DFT results

Task: estimate the DFT-PBEsol result for the (010) face of PbSSeSn (space group #11) (6.3 Å film).
Answer: VBM depth below vacuum 4.3 eV